Simulation summary

| Formula | Symmetry | Functional | Remark | Energy of mixing from RbTlS and KTlS in the P3m1 structure [meV/atom] |
|---|---|---|---|---|
| ordered Rb<sub>0.5</sub>K<sub>0.5</sub>TlS | Pm, #6 | SevenNet-0 (machine-learned potential) | doubtful: it relaxed to a cell whose proportions differ from the given one's by over 8% | 2.902 |